Calculations on the vacancy–F complex (v_{O}–F_{O}) in baddeleyite-type HfO2 (on O bonded to 4 Hf at 2.20 Å on average and O bonded to 3 Hf at 2.08 Å on average, magnetization 1 μB per cell at charge +2 and 0 μB per cell at charge +1, not the lowest-energy form at charge +2) with r²SCAN (remark: the pair isn't bound at some charges; from an extrapolated curve; such barriers missed their lab check, and real ones can be far lower) yield a height of the crossing point above the initial-state minimum in the configuration coordinate diagram, electron capture at q = +2 of 0.27 eV.
Calculations on Li on Ga's site in wurtzite GaN (P63mc) (net spin 1 μB at charge -1 and 0 μB at charge -2) with HSE06 (remark: the carrier changes its orbital on the way; from an extrapolated curve; such barriers missed their lab check, and real ones can be far lower) yield a ΔEb for hole capture, q = -2 (classical, from potential energy curves along the configuration coordinate) of 0.16 eV.
Calculations on a Te dopant on an O site in baddeleyite (ZrO2) (O sublattice position coordinated by 3 Zr atoms, mean separation 2.09 Å, total spin magnetization 1 μB (charge state +1), 0 μB (charge state 0)) with HISS (remark: it has rearranged away from the named sites; one charge is never the lowest (negative U); such barriers missed their lab check, and real ones can be far lower) yield a height of the crossing point above the initial-state minimum in the configuration coordinate diagram, electron capture at q = +1 of 0.61 eV and an electron capture barrier from Marcus theory (initial charge state +1) of 0.78 eV.
With HISS, we obtain for a N dopant on an O site in beta-Ga2O3 (C2/m) (O site in a shell of 3 Ga, mean radius 1.91 Å, charge states +2 and +1 with net moments of 1 μB and 0 μB respectively, the +1 state being metastable) (remark: the host also self-traps holes; such barriers missed their lab check, and real ones can be far lower) a ΔEb for hole capture, q = +1 (classical, from potential energy curves along the configuration coordinate) of 0.10 eV and a ΔEb for h⁺ capture (Marcus), initial charge state +1 of 0.12 eV.
Calculations on a Ni dopant on an In site in c-In2O3 (In sublattice position coordinated by 6 O atoms, mean separation 2.18 Å, total spin magnetization 0 μB (charge state +1), 1 μB (charge state 0)) with DD-r2SCAN (remark: a lower electronic state was found; from an extrapolated curve; such barriers missed their lab check, and real ones can be far lower) yield a height of the crossing point above the initial-state minimum in the configuration coordinate diagram, electron capture at q = +1 of 0.38 eV.
Calculations on a Cr dopant on a Si site in β-Si3N4 (spin magnetic moments of 3 and 4 μB in charge states -1 and -2, respectively) with r²SCAN (remark: such barriers missed their lab check, and real ones can be far lower) yield a height of the crossing point above the initial-state minimum in the configuration coordinate diagram, electron capture at q = -1 of 0.13 eV and an electron capture barrier from Marcus theory (initial charge state -1) of 0.10 eV.
Calculations on C on O's site in alpha-quartz SiO2 (P3221) (net spin 2 μB at charge 0 and 1 μB at charge -1) with HSE06 (remark: from an extrapolated curve; such barriers missed their lab check, and real ones can be far lower) yield a height of the crossing point above the initial-state minimum in the configuration coordinate diagram, electron capture at q = 0 of 0.41 eV.
With HISS, we obtain for an interstitial Zn atom in Ge (spin magnetic moments of 0 and 1 μB in charge states +2 and +1, respectively) (remark: such barriers missed their lab check, and real ones can be far lower) a ΔEb for hole capture, q = +1 (classical, from potential energy curves along the configuration coordinate) of 0.81 eV and a ΔEb for h⁺ capture (Marcus), initial charge state +1 of 0.99 eV.